An O vacancy (charge +1; the missing O was bonded to 1 In and 2 Ga; nearest metals Ga at 1.7 Å, In at 1.9 Å, Ga at 2.3 Å, In at 2.7 Å and Ga at 3.5 Å) in amorphous InGaO_x (In/Ga = 1/2) was studied in HSE (remark: not checked against measurements; a learned potential made the glass), where its energy measured from the midpoint of the two neighbouring charge states' energies (never thermodynamically stable if positive) equals 0.82 eV.

Within HSE, an O vacancy (charge +1; the missing O was bonded to 3 Ga; nearest metals Ga at 1.6 Å, Ga at 1.9 Å, Ga at 2.2 Å, Zn at 3.4 Å and Ga at 3.5 Å) in amorphous GaZnO_x (Ga/Zn = 2/1) (remark: not checked against measurements; a learned potential made the glass) is found to have an energy measured from the midpoint of the two neighbouring charge states' energies (never thermodynamically stable if positive) of 1.15 eV.

Within HSE, an O vacancy (charge +1; the missing O was bonded to 1 Ga and 2 Zn; nearest metals Zn at 1.7 Å, Ga at 1.9 Å, Zn at 2.1 Å, Ga at 3.1 Å and Ga at 3.4 Å) in amorphous Ga-Zn oxide (Ga:Zn = 1:1) (remark: not checked against measurements; a learned potential made the glass) is found to have an energy measured from the midpoint of the two neighbouring charge states' energies (never thermodynamically stable if positive) of 1.45 eV.

An O vacancy (charge +1; the missing O was bonded to 3 Ga; nearest metals Ga at 1.8 Å, Ga at 1.8 Å, Ga at 2.8 Å, Ga at 3.1 Å and Ga at 3.6 Å) in amorphous Ga2O3 was studied in HSE (remark: not checked against measurements; a learned potential made the glass), where its energy measured from the midpoint of the two neighbouring charge states' energies (never thermodynamically stable if positive) equals 0.88 eV.

Within HSE, an O vacancy (charge +1; the missing O was bonded to 1 In and 2 Zn; nearest metals Zn at 1.9 Å, Zn at 1.9 Å, In at 2.3 Å, Zn at 2.8 Å and Zn at 3.1 Å) in In-Ga-Zn oxide (amorphous, 5:1:6 metal atomic ratio) (remark: not checked against measurements; a learned potential made the glass; it may ionize in a larger cell) is found to have an energy measured from the midpoint of the two neighbouring charge states' energies (never thermodynamically stable if positive) of 0.65 eV.

Within HSE, an O vacancy (charge +1; the missing O was bonded to 3 Ga; nearest metals Ga at 1.8 Å, Ga at 2.0 Å, Ga at 2.4 Å, Ga at 2.8 Å and Zn at 3.4 Å) in amorphous phase of InGaZnO4 (3 K/ps quench) (remark: not checked against measurements; a learned potential made the glass) is found to have an energy measured from the midpoint of the two neighbouring charge states' energies (never thermodynamically stable if positive) of 1.88 eV.

Within HSE, an O vacancy (charge +1; the missing O was bonded to 1 In and 2 Ga; nearest metals Ga at 1.7 Å, In at 1.8 Å, Ga at 2.8 Å, Zn at 3.3 Å and Ga at 3.4 Å) in amorphous In-Ga-Zn oxide (In:Ga:Zn = 1:2:1) (remark: not checked against measurements; a learned potential made the glass) is found to have an energy measured from the midpoint of the two neighbouring charge states' energies (never thermodynamically stable if positive) of 0.64 eV.

An O vacancy holding one H (charge 0; as H on metal; the missing O was bonded to 3 In and 1 Zn; nearest metals Zn at 1.6 Å, In at 2.1 Å, In at 2.2 Å, In at 3.6 Å and In at 3.6 Å) in In-Ga-Zn oxide (amorphous, 4:1:1 metal atomic ratio) was studied in HSE (remark: not checked against measurements; a learned potential made the glass), where its energy measured from the midpoint of the two neighbouring charge states' energies (never thermodynamically stable if positive) equals 0.96 eV.

An O vacancy (charge +1; the missing O was bonded to 3 In; nearest metals In at 1.9 Å, In at 2.1 Å, In at 2.3 Å, In at 3.4 Å and In at 3.4 Å) in amorphous In-Ga oxide (In:Ga = 2:1) was studied in HSE (remark: not checked against measurements; a learned potential made the glass), where its energy measured from the midpoint of the two neighbouring charge states' energies (never thermodynamically stable if positive) equals 0.19 eV.

Within HSE, an O vacancy (charge +1; the missing O was bonded to 1 In and 2 Ga; nearest metals Ga at 1.9 Å, In at 2.2 Å, Ga at 2.4 Å, Ga at 3.4 Å and Ga at 3.7 Å) in amorphous InGaO_x (In/Ga = 1/5) (remark: not checked against measurements; a learned potential made the glass) is found to have an energy measured from the midpoint of the two neighbouring charge states' energies (never thermodynamically stable if positive) of 0.43 eV.

Within HSE, an O vacancy (charge +1; the missing O was bonded to 3 In; nearest metals In at 1.7 Å, In at 2.2 Å, In at 2.3 Å, In at 3.2 Å and In at 3.6 Å) in In-Ga-Zn oxide (amorphous, 10:1:1 metal atomic ratio) (remark: not checked against measurements; a learned potential made the glass) is found to have an energy measured from the midpoint of the two neighbouring charge states' energies (never thermodynamically stable if positive) of 0.45 eV.

An O vacancy (charge +1; the missing O was bonded to 2 In and 2 Zn; nearest metals In at 1.8 Å, In at 2.3 Å, Zn at 2.5 Å, Zn at 2.9 Å and Zn at 2.9 Å) in amorphous InZnO_x (In/Zn = 1/3) was studied in HSE (remark: not checked against measurements; a learned potential made the glass; it may ionize in a larger cell), where its energy measured from the midpoint of the two neighbouring charge states' energies (never thermodynamically stable if positive) equals 0.69 eV.

An O vacancy (charge +1; the missing O was bonded to 3 In; nearest metals In at 1.9 Å, In at 2.0 Å, In at 2.1 Å, In at 3.5 Å and In at 3.8 Å) in amorphous InZnO_x (In/Zn = 5/1) was studied in HSE (remark: not checked against measurements; a learned potential made the glass; it may ionize in a larger cell), where its energy measured from the midpoint of the two neighbouring charge states' energies (never thermodynamically stable if positive) equals 0.60 eV.

Within HSE, an O vacancy holding one H (charge 0; as H on metal; the missing O was bonded to 2 In and 2 Zn; nearest metals In at 2.0 Å, Zn at 2.1 Å, In at 2.2 Å, Zn at 2.3 Å and Zn at 3.0 Å) in amorphous InZnO_x (In/Zn = 1/1) (remark: not checked against measurements; a learned potential made the glass; it may ionize in a larger cell) is found to have an energy measured from the midpoint of the two neighbouring charge states' energies (never thermodynamically stable if positive) of 1.20 eV.

An O vacancy (charge +1; the missing O was bonded to 2 In and 2 Zn; nearest metals In at 1.8 Å, Zn at 2.3 Å, Zn at 2.6 Å, In at 2.6 Å and Zn at 3.3 Å) in amorphous InZnO_x (In/Zn = 2/1) was studied in HSE (remark: not checked against measurements; a learned potential made the glass; it may ionize in a larger cell), where its energy measured from the midpoint of the two neighbouring charge states' energies (never thermodynamically stable if positive) equals 0.96 eV.

An O vacancy holding one H (charge 0; as H on metal; the missing O was bonded to 1 In, 1 Ga and 2 Zn; nearest metals In at 1.7 Å, In at 2.2 Å, In at 2.3 Å, Zn at 2.9 Å and Ga at 3.4 Å) in amorphous In-Ga-Zn oxide (In:Ga:Zn = 4:2:3) was studied in HSE (remark: not checked against measurements; a learned potential made the glass), where its energy measured from the midpoint of the two neighbouring charge states' energies (never thermodynamically stable if positive) equals 1.16 eV.

Within HSE, an O vacancy (charge +1; the missing O was bonded to 2 In, 1 Ga and 1 Zn; nearest metals In at 2.4 Å, In at 2.4 Å, Zn at 2.5 Å, Ga at 2.7 Å and Ga at 3.2 Å) in In-Ga-Zn oxide (amorphous, 2:1:3 metal atomic ratio) (remark: not checked against measurements; a learned potential made the glass; it may ionize in a larger cell) is found to have an energy measured from the midpoint of the two neighbouring charge states' energies (never thermodynamically stable if positive) of 1.16 eV.

Within HSE, an O vacancy (charge +1; the missing O was bonded to 2 Ga and 1 Zn; nearest metals Ga at 1.7 Å, Ga at 1.8 Å, Zn at 2.0 Å, Ga at 2.7 Å and Zn at 3.4 Å) in In-Ga-Zn oxide (amorphous, 1:3:2 metal atomic ratio) (remark: not checked against measurements; a learned potential made the glass) is found to have an energy measured from the midpoint of the two neighbouring charge states' energies (never thermodynamically stable if positive) of 0.82 eV.

An O vacancy (charge +1; the missing O was bonded to 1 Ga and 3 Zn; nearest metals Zn at 1.7 Å, Zn at 2.0 Å, Zn at 2.6 Å, Ga at 2.7 Å and Ga at 3.4 Å) in In-Ga-Zn oxide (amorphous, 1:3:6 metal atomic ratio) was studied in HSE (remark: not checked against measurements; a learned potential made the glass), where its energy measured from the midpoint of the two neighbouring charge states' energies (never thermodynamically stable if positive) equals 0.71 eV.

Within HSE, an O vacancy holding one H (charge 0; as H on metal; the missing O was bonded to 2 Ga and 1 Zn; nearest metals Zn at 1.6 Å, Ga at 1.8 Å, Zn at 3.0 Å, Ga at 3.0 Å and Zn at 3.4 Å) in amorphous GaZnO_x (Ga/Zn = 1/2) (remark: not checked against measurements; a learned potential made the glass) is found to have an energy measured from the midpoint of the two neighbouring charge states' energies (never thermodynamically stable if positive) of 1.09 eV.

An O vacancy (charge +1; the missing O was bonded to 1 In, 1 Ga and 1 Zn; nearest metals In at 2.1 Å, Zn at 2.2 Å, Ga at 2.5 Å, Zn at 3.4 Å and Zn at 3.5 Å) in amorphous In-Ga-Zn oxide (In:Ga:Zn = 2:1:2) was studied in HSE (remark: not checked against measurements; a learned potential made the glass; it may ionize in a larger cell), where its energy measured from the midpoint of the two neighbouring charge states' energies (never thermodynamically stable if positive) equals 1.03 eV.

An O vacancy (charge +1; the missing O was bonded to 1 In, 1 Ga and 2 Zn; nearest metals Zn at 2.2 Å, Ga at 2.3 Å, In at 2.5 Å, Zn at 2.7 Å and Zn at 2.9 Å) in In-Ga-Zn oxide (amorphous, 1:1:2 metal atomic ratio) was studied in HSE (remark: not checked against measurements; a learned potential made the glass), where its energy measured from the midpoint of the two neighbouring charge states' energies (never thermodynamically stable if positive) equals 0.42 eV.

An O vacancy (charge +1; the missing O was bonded to 1 In, 2 Ga and 1 Zn; nearest metals In at 2.0 Å, Ga at 2.0 Å, Zn at 2.5 Å, Ga at 2.5 Å and Ga at 3.5 Å) in In-Ga-Zn oxide (amorphous, 3:2:1 metal atomic ratio) was studied in HSE (remark: not checked against measurements; a learned potential made the glass), where its energy measured from the midpoint of the two neighbouring charge states' energies (never thermodynamically stable if positive) equals 0.89 eV.

Within HSE, an O vacancy (charge +1; the missing O was bonded to 1 In and 2 Ga; nearest metals Ga at 1.8 Å, In at 2.3 Å, Ga at 2.6 Å, Ga at 3.4 Å and Ga at 3.8 Å) in In-Ga-Zn oxide (amorphous, 2:3:1 metal atomic ratio) (remark: not checked against measurements; a learned potential made the glass) is found to have an energy measured from the midpoint of the two neighbouring charge states' energies (never thermodynamically stable if positive) of 0.85 eV.

An O vacancy (charge +1; the missing O was bonded to 1 In and 2 Ga; nearest metals Ga at 1.8 Å, In at 2.0 Å, Ga at 2.2 Å, Zn at 3.4 Å and In at 3.6 Å) in In-Ga-Zn oxide (amorphous, 2:1:1 metal atomic ratio) was studied in HSE (remark: not checked against measurements; a learned potential made the glass), where its energy measured from the midpoint of the two neighbouring charge states' energies (never thermodynamically stable if positive) equals 1.10 eV.

Within HSE, an O vacancy (charge +1; the missing O was bonded to 2 Ga and 1 Zn; nearest metals Ga at 1.6 Å, Zn at 1.8 Å, Ga at 2.0 Å, Ga at 3.3 Å and Ga at 3.4 Å) in amorphous In-Ga-Zn oxide (In:Ga:Zn = 1:1:4) (remark: not checked against measurements; a learned potential made the glass; it may ionize in a larger cell) is found to have an energy measured from the midpoint of the two neighbouring charge states' energies (never thermodynamically stable if positive) of 0.92 eV.